[HSE06 hybrid DFT] 4H-SiC in P6₃mc, P–N complex (P(Si)–N(C)), lowest formation energy configuration for each q (remark: not checked against measurements): lowest eigenvalue of the elastic dipole tensor in charge state 0 (positive for lattice expansion) = -4.5 eV, second-largest principal component of the elastic dipole tensor for charge state 0 (positive if the defect expands the lattice) = -3.7 eV, largest principal value of the elastic dipole tensor in charge state 0 (positive for lattice expansion) = 9.9 eV